We ran HSE06 on LiMnScF6 [P-31c] and found that its magnitude of the largest Mn magnetic moment within atomic spheres is 4.32 μ_B.
We ran r²SCAN+U on CsCo2P6O18 [C2/m] and found that its Co 3d contribution to N(EF) in states per eV per Co atom is 2.19, its P 3p contribution to N(EF) in states per eV per P atom is 0.008 and its O 2p contribution to N(EF) in states per eV per O atom is 0.072.
When Sc4RuBi [C2/c] is calculated with r²SCAN, the Ru magnetic moment is -0.10 μ_B.
We ran r²SCAN+U on CeAc(BO3)2 [C2/c] and found that its VB1–VB2 splitting in the spin channel of the VBM is 0.00 eV and its energy separation between the spin-up and spin-down valence-band maxima is 2.50 eV.